[r2SCAN] β-Ga2O3 [C2/m], interstitial O, net spin 1 μB at charge -1 and 0 μB at charge -2, in a metastable form at charge -2 (remark: one charge is never the lowest (negative U); a lower electronic state was found; the host also self-traps holes; such energies were too low in their lab check): photon energy of vertical emission on hole capture at charge -2, if radiative = 0.67 eV
[HISS] aluminium nitride, silver-on-aluminum substitution, net spin 1 μB at charge -1 and 0 μB at charge -2 (remark: such values missed their lab check): photon energy of vertical emission on electron capture at charge -1, if radiative = 3.08 eV, vertical photoionisation energy for electron release from charge state -2 = 4.56 eV, photon energy of vertical emission on hole capture at charge -2, if radiative = 2.05 eV, vertical photoionization energy for hole emission from charge state -1 = 3.53 eV
[HISS] corundum (aluminum(III) oxide), lanthanum-on-aluminum substitution, net spin 1 μB at charge +1 and 0 μB at charge 0 (remark: such values missed their lab check): photon energy of vertical emission on electron capture at charge +1, if radiative = 6.30 eV, vertical photoionization energy for hole emission from charge state +1 = 3.15 eV
[r2SCAN] zinc-blende CdTe [F-43m], Ru on Cd's site, net spin 4 μB at charge 0 and 3 μB at charge -1 (remark: such energies were too low in their lab check): photon energy of vertical emission on electron capture at charge 0, if radiative = 0.14 eV, vertical photoionisation energy for electron release from charge state -1 = 0.39 eV, photon energy of vertical emission on hole capture at charge -1, if radiative = 0.78 eV, vertical photoionization energy for hole emission from charge state 0 = 1.03 eV
[HISS] carbon [Fd-3m, #227], aluminum substitutional next to a carbon vacancy, net spin 2 μB at charge -1 and 1 μB at charge -2 (remark: such values missed their lab check): photon energy of vertical emission on electron capture at charge -1, if radiative = 2.62 eV, vertical photoionisation energy for electron release from charge state -2 = 3.03 eV, photon energy of vertical emission on hole capture at charge -2, if radiative = 2.99 eV, vertical photoionization energy for hole emission from charge state -1 = 3.40 eV
[DD-r²SCAN] monoclinic hafnium(IV) oxide [P21/c, #14], tungsten-on-hafnium substitution next to the hydrogen interstitial, net spin 2 μB at charge -1 and 1 μB at charge -2, in a metastable form at charge -1 (remark: the host also self-traps holes; such values missed their lab check): photon energy of vertical emission on hole capture at charge -2, if radiative = 3.82 eV
[HISS] diamond cubic Si [Fd-3m], Au on Si's site next to interstitial Na, net spin 1 μB at charge +1 and 0 μB at charge 0 (remark: the spin is unsure; such values missed their lab check): photon energy of vertical emission on electron capture at charge +1, if radiative = 0.87 eV, vertical photoionisation energy for electron release from charge state 0 = 1.15 eV, photon energy of vertical emission on hole capture at charge 0, if radiative = 0.27 eV, vertical photoionization energy for hole emission from charge state +1 = 0.55 eV
[DD-r²SCAN] baddeleyite (zirconium(IV) oxide), carbon interstitial, net spin 1 μB at charge -3 and 0 μB at charge -4, in a metastable form at charge -3 (remark: one charge is never the lowest (negative U); the same atoms are lower as another defect; the host also self-traps holes; such values missed their lab check): photon energy of vertical emission on hole capture at charge -4, if radiative = 2.60 eV, vertical photoionization energy for hole emission from charge state -3 = 5.27 eV
[r2SCAN] 4H-carborundum [P63mc, #186], magnesium-on-silicon substitution next to a vacancy on the silicon sublattice, on the hexagonal site of Si and the quasi-cubic site of Si, net spin 2 μB at charge -2 and 3 μB at charge -3 (remark: the same atoms are lower as another defect; the spin is unsure; may be a broken-symmetry spin state; the pair isn't bound at some charges; such energies were too low in their lab check): photon energy of vertical emission on electron capture at charge -2, if radiative = 0.61 eV, vertical photoionisation energy for electron release from charge state -3 = 1.05 eV, photon energy of vertical emission on hole capture at charge -3, if radiative = 1.56 eV, vertical photoionization energy for hole emission from charge state -2 = 1.99 eV
[DD-r²SCAN] rutile (titanium(IV) oxide), manganese-on-titanium substitution, net spin 3 μB at charge 0 and 4 μB at charge -1 (remark: depends on the cell's size; such values missed their lab check): photon energy of vertical emission on electron capture at charge 0, if radiative = 0.69 eV, vertical photoionisation energy for electron release from charge state -1 = 2.80 eV
[DD-r²SCAN] hexagonal lanthanum sesquioxide [P-3m1, #164], cobalt-on-lanthanum substitution, net spin 5 μB at charge +3 and 6 μB at charge +2 (remark: the same atoms are lower as another defect; may be a broken-symmetry spin state; the spin is unsure; such values missed their lab check): photon energy of vertical emission on electron capture at charge +3, if radiative = 3.79 eV
[DD-r²SCAN] gallium monoarsenide, tin-on-gallium substitution next to a vacancy on the gallium sublattice, net spin 1 μB at charge -1 and 0 μB at charge -2 (remark: such values missed their lab check): photon energy of vertical emission on electron capture at charge -1, if radiative = 0.60 eV, vertical photoionization energy for hole emission from charge state -1 = 0.75 eV
[r2SCAN] β-trisilicon tetranitride [P63/m, #176], phosphorus-on-silicon substitution next to a vacancy on the nitrogen sublattice, on the N site with 3 Si neighbours at a mean 1.74 Å, net spin 1 μB at charge -1 and 0 μB at charge -2 (remark: one charge is never the lowest (negative U); such energies were too low in their lab check): photon energy of vertical emission on electron capture at charge -1, if radiative = 0.08 eV, vertical photoionisation energy for electron release from charge state -2 = 2.71 eV, photon energy of vertical emission on hole capture at charge -2, if radiative = 2.28 eV, vertical photoionization energy for hole emission from charge state -1 = 4.91 eV
[DD-r²SCAN] bixbyite diindium trioxide [Ia-3, #206], nitrogen interstitial, net spin 2 μB at charge +1 and 1 μB at charge 0 (remark: the host also self-traps holes; such values missed their lab check): photon energy of vertical emission on hole capture at charge 0, if radiative = 1.53 eV
[HSE06] sphalerite (zinc monosulfide), phosphorus-on-sulfur substitution, net spin 0 μB at charge +3 and 1 μB at charge +2 (remark: it has rearranged away from the named sites; one charge is never the lowest (negative U); such energies were too low in their lab check): photon energy of vertical emission on electron capture at charge +3, if radiative = 1.01 eV, vertical photoionization energy for hole emission from charge state +3 = 2.36 eV
[DD-r²SCAN] zinc-blende GaP [F-43m], interstitial P, net spin 1 μB at charge 0 and 0 μB at charge -1 (remark: such values missed their lab check): photon energy of vertical emission on electron capture at charge 0, if radiative = 0.75 eV, vertical photoionisation energy for electron release from charge state -1 = 1.35 eV, photon energy of vertical emission on hole capture at charge -1, if radiative = 1.00 eV, vertical photoionization energy for hole emission from charge state 0 = 1.60 eV